Crystal	Case	Method	Remark	Mean Bader charge on the bonded O neighbors before the kick [e]
reconstructed F-terminated amorphous HfO2	recoil ejection of HfF4 from the surface, kick along the outward normal to the entire HfF4 group with the ligands it shares with neighbours, 2 Hf–O and 3 F–Hf surface bonds, Hf 1.90 Å beneath the top atom, cell area 1.19 nm², 0 K	DFT-r2SCAN	a learned potential made the glass	-1.27
Si0.5Ge0.5(100)-(2×1):H, one H per dimer atom, with an added O areal density of 3.3 nm⁻²	recoil ejection of SiHO from the surface, outward-normal kick to the whole SiHO group incl. shared ligands, 1 Si-Ge, 1 Si-O and 1 O-Si bonds to the surface, Si 1.36 Å below the highest atom, 1.22 nm² cell, 0 K	DFT-r2SCAN	-	-1.64